Calculated properties

- Ce2NBr [P63/mmc]: DFT-r2SCAN surface energy of the lowest termination of the easiest face 0.37 J/m², work function of the lowest termination of the easiest face 4.68 eV
- ZrNiIr [P6_3/mmc]: DFT-r2SCAN surface energy of the lowest termination of the easiest face 2.01 J/m², work function of the lowest termination of the easiest face 3.11 eV
- GdPtIn2 [Cmcm]: DFT-r2SCAN surface energy of the lowest termination of the easiest face 0.89 J/m², work function of the lowest termination of the easiest face 4.04 eV
- ScMg2Ag [F-43m]: DFT-r2SCAN surface energy of the lowest termination of the easiest face 0.92 J/m²
- CuAsTe [Pnma]: r2SCAN+rVV10 surface energy of the lowest termination of the easiest face 0.44 J/m², work function of the lowest termination of the easiest face 4.30 eV
- YHf2N3 [P-3m1]: DFT-r2SCAN surface energy of the lowest termination of the easiest face 1.54 J/m², work function of the lowest termination of the easiest face 1.77 eV
- Zr3GeTe3 [I4_132]: r2SCAN+rVV10 surface energy of the lowest termination of the easiest face 0.73 J/m², work function of the lowest termination of the easiest face 4.41 eV
- Y3Te2 [R-3m]: DFT-r2SCAN surface energy of the lowest termination of the easiest face 0.46 J/m², work function of the lowest termination of the easiest face 3.21 eV
- TiPtSi [Pnma]: DFT-r2SCAN surface energy of the lowest termination of the easiest face 1.89 J/m², work function of the lowest termination of the easiest face 4.63 eV
- HfRhGa2 [I4mm]: DFT-r2SCAN surface energy of the lowest termination of the easiest face 1.35 J/m², work function of the lowest termination of the easiest face 4.13 eV
- Zr2Ta3Si4 [P2_1/c]: DFT-r2SCAN surface energy of the lowest termination of the easiest face 1.99 J/m², work function of the lowest termination of the easiest face 4.67 eV
- Ta2Cr [I4/mmm]: r2SCAN+rVV10 surface energy of the lowest termination of the easiest face 3.00 J/m², work function of the lowest termination of the easiest face 4.28 eV
- BaCe2O4 [Pnma]: DFT-r2SCAN surface energy of the lowest termination of the easiest face 0.67 J/m², work function of the lowest termination of the easiest face 2.72 eV
- ScPtP [Pnma]: DFT-r2SCAN surface energy of the lowest termination of the easiest face 0.98 J/m², work function of the lowest termination of the easiest face 3.96 eV
- TiMoC2 [R-3m]: DFT-r2SCAN surface energy of the lowest termination of the easiest face 1.43 J/m², work function of the lowest termination of the easiest face 3.88 eV
- CoSbTe [P2/m]: r2SCAN+rVV10 surface energy of the lowest termination of the easiest face 0.70 J/m²
- NbW4Si10 [I4/mmm]: DFT-r2SCAN surface energy of the lowest termination of the easiest face 2.35 J/m²
- Nb6AuIn [P4/mmm]: DFT-r2SCAN surface energy of the lowest termination of the easiest face 0.91 J/m², work function of the lowest termination of the easiest face 3.77 eV
- CuNb4Te2Se6 [C2/m]: DFT-r2SCAN surface energy of the lowest termination of the easiest face 0.04 J/m², work function of the lowest termination of the easiest face 5.31 eV
- Ta3C2 [P-3m1]: DFT-r2SCAN surface energy of the lowest termination of the easiest face 2.47 J/m², work function of the lowest termination of the easiest face 4.84 eV
- Y2MoRu3 [R-3m]: r2SCAN+rVV10 surface energy of the lowest termination of the easiest face 1.66 J/m²
- Y5Al3C4 [P4/mbm]: r2SCAN+rVV10 surface energy of the lowest termination of the easiest face 1.27 J/m², work function of the lowest termination of the easiest face 3.16 eV
- Zr2O [P312]: DFT-r2SCAN surface energy of the lowest termination of the easiest face 1.27 J/m², work function of the lowest termination of the easiest face 4.00 eV
- La7Os4C9 [C2/m]: DFT-r2SCAN surface energy of the lowest termination of the easiest face 1.00 J/m², work function of the lowest termination of the easiest face 2.91 eV